r²SCAN+rVV10 predicts that the band of the Si-O stretch of OH bonded to Si (mixed with the motion of the slab's own bonds; bend of OH bonded to Si; 2 modes per cell) at the reacting site before the step O-SiMe3* + ZnEt2 → O-ZnEt* + SiMe3Et (earlier: SiMe3(NMe2) binds at O-H and loses NMe2 as HNMe2) on α-cristobalite SiO2(101) with 4.9 single silanols per nm² (1.6 nm² cell) (remark: such values missed their lab check in r2SCAN+rVV10) has an intensity-weighted band centre (harmonic) of 971 cm-1 and a harmonic wavenumber with deuterium substituted for hydrogen of 939 cm-1.